DFT results

At the optB88-vdW//r²SCAN+rVV10 level, the reaction PH3 → PH2* + H* (opening one of the surface's Si-Si bonds) on Si(100)-(2×1):H with one H per dimer atom (1.18 nm² supercell) (remark: r2SCAN+rVV10 missed its lab check on barriers) shows an activation barrier from the adsorbed state of 1.47 eV and an energy of the transition state with respect to the separated reactants of 1.21 eV.
At the RPBE//r²SCAN+rVV10 level, the reaction PH3(g) → PH2* + H* (dissociative adsorption) at the two atoms of one dimer (bare Ge and bare Ge) on Si(001)-(2×1):H surface, apart from the reacting sites (2.36 nm² surface cell) (remark: r2SCAN+rVV10 missed its lab check on barriers) shows an activation energy from the adsorbed state of 0.79 eV, an ETS − E(separated reactants) of 0.36 eV and a reverse activation energy of 1.50 eV.
At the HSE06-D3(BJ)//r²SCAN+rVV10 level, the etch step (*O)SiF3 + CF2(g) → SiF3-CF2-*O (CF2 inserting into the Si-O back bond; once the site has reacted with 1 HF) on amorphous SiO2 with a surface F coverage of 4.1 nm⁻² (at a site with one Si that starts bonded to F at 1.56, F at 1.57, F at 1.57 and O at 1.61 Å, whose 1.61 Å bond breaks, 1.45 nm² cell) (remark: r2SCAN+rVV10 missed its lab check on barriers; one patch of a glass that a learned potential made; one site of one small amorphous model; the surface is metastable, as it has a lower form) shows an activation energy from the adsorbed state of 0.61 eV, an energy of the transition state with respect to the infinitely separated reactants of 0.44 eV, a reverse activation energy of 1.42 eV and a largest energy rise from any state to a later one on the reaction profile (overall barrier) of 0.61 eV.
At the rev-vdW-DF2//r²SCAN+rVV10 level, the reaction N-H* + WOCl4 → N-WOCl3* + HCl on a-Si3N4 with an areal density of 4.3 per nm² for NH2 and 4.3 per nm² for NH (1.16 nm² supercell) (remark: r2SCAN+rVV10 missed its lab check on barriers; includes a surface proton's move; its edge-sharing tetrahedra may be unusually reactive; one patch of a glass that a learned potential made; the saddle may be that of another motion; the slab has a lower form) shows an activation barrier from the adsorbed state of 1.30 eV.
At the HSE06-D3(BJ)//r²SCAN+rVV10 level, the reaction O-H* + SiMe3(NMe2) → O-SiMe3* + HNMe2 (first ligand exchange) on GaN(0001), with OH on three in four of the top Ga atoms and H2O on the rest (1.05 nm² surface cell) (remark: r2SCAN+rVV10 missed its lab check on barriers; a lower path may exist; the polar slab has an unscreened field) shows an activation energy from the adsorbed state of 1.36 eV, an ETS − E(separated reactants) of 0.69 eV, an activation energy of the reverse reaction starting from the adsorbed products of 1.67 eV and an overall energy barrier including desorption (largest rise from any state to a later one) of 1.36 eV.
According to rev-vdW-DF2//r²SCAN+rVV10, the etch step (*Br)2(*O)2HfBr2 → the surface without it + HfBr4(g) (HfBr4 leaving; once the site has reacted with 4 HBr) on bare a-HfO2 (1.19 nm² surface cell) (remark: not checked against measurements; a lower path may exist; it's only for a move to another site; one patch of a glass that a learned potential made; the saddle may be that of another motion) has a barrier height above an intermediate of 0.56 eV and an Ea,reverse relative to an intermediate of 0.84 eV.
According to ωB97M-V//r²SCAN+rVV10, the reaction Si(nPr)Cl3 → SiC3H7Cl2* + Cl* (Si(nPr)Cl3 = trichloro(propyl)silane) on amorphous Al2O3 with 7.2 OH per 100 Å² of surface (1.11 nm² supercell) (remark: r2SCAN+rVV10 missed its lab check on barriers; includes a surface proton's move; one patch of a glass that a learned potential made; the slab has a lower form) has an activation barrier from the adsorbed state of 0.63 eV.
According to HSE06-D3(BJ)//r²SCAN+rVV10 with a ωB97M-V cluster correction, the etch step (*Ge)3GeBr + HBr(g) → (*Ge)2GeBr2 + *GeH (HBr breaking the Ge-Ge back bond) on Br-Ge(111) surface with each top Ge atom singly terminated (1.25 nm² surface cell) (remark: r2SCAN+rVV10 missed its lab check on barriers) has an activation energy from the adsorbed state of 3.65 eV, an energy of the transition state with respect to the infinitely separated reactants of 3.45 eV, a reverse activation energy of 1.61 eV and a largest energy rise from any state to a later one on the reaction profile (overall barrier) of 3.65 eV.